PBEsol+D3(BJ) predicts that KNa2Bi (No. 225) (on the lattice of KNa2Sb) has a compression modulus of 26 GPa.